Computed values

Within r2SCAN with semicore states, an In atom (bonded to 6 O at 2.12 to 2.46 Å) in a-InGaZnO4 (cooling rate 270 K/ps) (quenched, defect-free, sample ID 6) (remark: such values missed their lab check, which had only other elements; a learned potential made the glass) is found to have a C_Q (e²qQ/h) of ¹¹⁵In of 249 MHz.